DFT results

At the VASP (PBEsol with hybrid band edges) level, cubic (3C) SiC with aluminum doping of 10^16.5 cm⁻³, grown at 1350 °C, an anion share of 0.6 and a hydrogen pressure of 10^−1 bar (remark: hydrogen from H2 or its compound with the anion, whichever gives it the lower chemical potential) shows a log10 of the free hole concentration p in cm⁻³ of 16.49, an acceptor transition level relative to the VBM of 0.0839 eV, a log₁₀(compensating charge density/cm⁻³) of 13.72 and a supersaturation (μ − μ_sat) of -0.974 eV.

At the VASP (PBEsol with hybrid band edges) level, WS2 with Ta impurities at 10^20.55 cm⁻³, grown at 1100 °C under conditions corresponding to 0.7 on a scale from anion-poor (0) to anion-rich (1) shows a log10 of the free hole concentration p in cm⁻³ of 20.55, an acceptor transition level relative to the VBM of 0.203 eV and a supersaturation (μ − μ_sat) of -0.0140 eV.

At the HSE (33% exact exchange) defect energies in mass action level, SnSe with Li impurities at 10^20.3 cm⁻³, grown at 700 °C under conditions corresponding to 1 on a scale from anion-poor (0) to anion-rich (1) shows a log10 of the free hole concentration p in cm⁻³ of 20.32 and a supersaturation (μ − μ_sat) of 0.202 eV.

At the VASP (PBEsol with hybrid band edges) level, GaAs with Be impurities at 10^18.4 cm⁻³, grown at 1000 °C under conditions corresponding to 0.7 on a scale from anion-poor (0) to anion-rich (1) shows a log10 of the free hole concentration p in cm⁻³ of 18.39, a log₁₀(compensating charge density/cm⁻³) of 16.58, a log₁₀(solubility/cm⁻³) of 20.65 and a supersaturation (μ − μ_sat) of -1.08 eV.

According to VASP (PBEsol with hybrid band edges), ZnTe with Li impurities at 10^18 cm⁻³, grown at 900 °C under conditions corresponding to 0.4 on a scale from anion-poor (0) to anion-rich (1) has a log10 of the free hole concentration p in cm⁻³ of 17.41, a log₁₀(solubility/cm⁻³) of 20.90 and a supersaturation (μ − μ_sat) of -0.560 eV.

According to our DFT code (r2SCAN), germanium containing 10^20.35 gallium atoms per cm³ as grown in a 10^−3.5 bar hydrogen ambient at 450 °C has a log10 of the free hole concentration p in cm⁻³ of 20.35.